{"formula": "MgLiCuSnS4", "sg": "I-4", "xc": "LDA+U", "remark": "doubtful: it includes the strain energy of another functional's geometry", "ΔE_mix vs. I-42m MgCu2SnS4 and I-42m MgLi2SnS4 [meV/atom]": 1.626}